Calculated properties

With r2SCAN+rVV10, we obtain for BaS₂ (barium disulfide) [Immm] a V_zz(Ba) of 6.23 ×10²¹ V/m², a η of the EFG at Ba of 0.22, a magnitude of the Ba quadrupole coupling constant of 35.6 MHz, a highest NQR transition frequency for Ba of 17.9 MHz, a V_zz(S) of 27.5 ×10²¹ V/m² and a η of the EFG at S of 0.07.